DFT results

When B1 Cu1 S2 in P2_1, No. 4 (uniaxial strain ε = +1.5% along [001]) is calculated with DFT-PBEsol, the mh* (harmonic average over directions) is 1.360 mₑ, the strain energy per atom is 1.508 meV atom⁻¹ and the σ (uniaxial, tension positive) is 2.177 GPa.

When B2 Ca1 F8 in P-3m1, No. 164 (+0.8% (0001) biaxial strain) is calculated with rev-vdW-DF2 (remark: doubtful), the mh* (harmonic average over directions) is 6.604 mₑ.

We ran r2SCAN+rVV10 on Ge1 Pb4 S2 Se3 in R-3m, No. 166 (remark: doubtful) and found that its mh* (harmonic average over directions) is 0.113 mₑ.

When As4 S8 Si1 in F-43m, No. 216 (at 4.5 GPa) is calculated with TASK, the mh* (harmonic average over directions) is 0.564 mₑ and the median of the energy distribution of optical transitions is 4.445 eV.

We ran DFT-PBEsol on AlSiO3 in P-31m (+1% biaxial strain in the (0001) plane) and found that its mh* (harmonic average over directions) is 0.817 mₑ, its strain energy per atom is 2.516 meV atom⁻¹ and its direction-averaged in-plane stress σip (positive for tension) is 3.967 GPa.

When B1 H2 N1 in P4_32_12, No. 96 is calculated with DFT (LDA), the mh* (harmonic average over directions) is 6.179 mₑ.

When Mg2Cd3S5 in I-4m2 is calculated with DFT-PBEsol, the mh* (harmonic average over directions) is 0.465 mₑ.

When Ga1 In1 Mg1 O4 in R3m, No. 160 (+1.6% (0001) biaxial strain) is calculated with revTPSS (remark: doubtful), the mh* (harmonic average over directions) is 2.551 mₑ.

We ran DFT (LDA) on SiCl4 in C2/c (remark: doubtful) and found that its mh* (harmonic average over directions) is 6.342 mₑ.

When Cl3 Si1 in R-3, No. 148 is calculated with optB88-vdW (remark: doubtful), the mh* (harmonic average over directions) is 2.347 mₑ.

When 1T-Lu2CCl2 is calculated with PBEsol+U+SOC, the mh* (harmonic average over directions) is 0.923 mₑ.

We ran TPSS on Ge2H6O2S in Cmcm (-0.75% uniaxial strain along [010]) (remark: doubtful) and found that its mh* (harmonic average over directions) is 1.619 mₑ.

When In1 N5 Sc4 in I4/m, No. 87 (+1.5% (001) biaxial strain) is calculated with DFT-PBEsol, the mh* (harmonic average over directions) is 0.434 mₑ, the strain energy per atom is 6.048 meV atom⁻¹ and the direction-averaged in-plane stress σip (positive for tension) is 5.641 GPa.

We ran r2SCAN+rVV10 on C4H16Cl6N2Pt in Immm, No. 71 (uniaxially strained by -2.4% along [100], zero transverse strain) (remark: doubtful) and found that its mh* (harmonic average over directions) is 4.635 mₑ.

When Al4InP2Sb3 in Imm2 (+0.75% uniaxial strain along [001]) is calculated with WC, the mh* (harmonic average over directions) is 0.193 mₑ.

We ran DFT-PBEsol on Ag3 As1 O3 in R3c, No. 161 (+1.5% (0001) biaxial strain) and found that its mh* (harmonic average over directions) is 1.178 mₑ, its strain energy per atom is 1.501 meV atom⁻¹ and its direction-averaged in-plane stress σip (positive for tension) is 1.405 GPa.

We ran DFT-r2SCAN on O8 Sr1 Ti1 V2 in P-3m1, No. 164 (+1.2% (11-20) biaxial strain) (remark: doubtful) and found that its mh* (harmonic average over directions) is 2.079 mₑ.

We ran DFT (LDA) on O1-NiO2 in P-3m1 (+1.6% uniaxial strain along [1-100]) (remark: doubtful: it relaxed to a cell whose proportions differ from the given one's by over 8%) and found that its mh* (harmonic average over directions) is 3.148 mₑ, its strain energy per atom is 2.400 meV atom⁻¹ and its σ (uniaxial, tension positive) is 5.398 GPa.

We ran DFT-r2SCAN on Ba2Ag2ZnO2S2 in I4/mmm and found that its mh* (harmonic average over directions) is 0.755 mₑ.

When wolframite-type gallium orthotantalate (-2% (010) biaxial strain) is calculated with DFT-PBEsol (remark: doubtful), the mh* (harmonic average over directions) is 1.250 mₑ.

When C7H8N4Te in P2_1, No. 4 (-3% biaxial (010) strain at constant perpendicular cell length) is calculated with HSE06+D3 (remark: doubtful), the mh* (harmonic average over directions) is 7.253 mₑ.

We ran DFT-PBEsol on calcite-type indium orthoborate in R-3c, No. 167 (uniaxial strain ε = +2% along [1-100]) and found that its mh* (harmonic average over directions) is 1.473 mₑ, its strain energy per atom is 2.661 meV atom⁻¹ and its σ (uniaxial, tension positive) is 4.298 GPa.

When ZrW2O8 (zirconium tungstate) in P-3m1, No. 164 is calculated with N12 (remark: doubtful), the mh* (harmonic average over directions) is 4.507 mₑ.

We ran MGGAC on Al2 Cu2 S1 Se2 Te1 in P1, No. 1 and found that its mh* (harmonic average over directions) is 0.648 mₑ.

When Ag3 In1 O8 P2 in C2/m, No. 12 (+3% (001) biaxial strain) is calculated with DFT-PBEsol (remark: doubtful), the mh* (harmonic average over directions) is 4.068 mₑ.

When Ca4 O10 Zr3 in I4/mmm, No. 139 is calculated with DFT-PBEsol, the mh* (harmonic average over directions) is 1.382 mₑ.

We ran DFT-PBEsol on LT-TiPtGe and found that its mh* (harmonic average over directions) is 0.646 mₑ.

We ran optB88-vdW on Ni2ZrSnO6 in R3 (spins ferromagnetic) (remark: doubtful) and found that its mh* (harmonic average over directions) is 1.928 mₑ.

When Bi1 Br6 Cs2 In1 in Fm-3m, No. 225 (+2% biaxial (001) strain at constant perpendicular cell length) is calculated with DFT-r2SCAN, the mh* (harmonic average over directions) is 0.109 mₑ, the strain energy per atom is 3.840 meV atom⁻¹ and the direction-averaged in-plane stress σip (positive for tension) is 0.757 GPa.

When Br6 Ca2 Mn1 in R-3, No. 148 is calculated with DFT (LDA) (remark: doubtful), the mh* (harmonic average over directions) is 3.550 mₑ.

We ran DFT-r2SCAN on Ge5 Sr1 Te6 in C2/m, No. 12 (at the lattice parameters of SrSn5Te6) (remark: doubtful) and found that its mh* (harmonic average over directions) is 0.403 mₑ.

We ran SCAN+rVV10 on In2O3 in C2/m (at 10 GPa) and found that its mh* (harmonic average over directions) is 1.190 mₑ.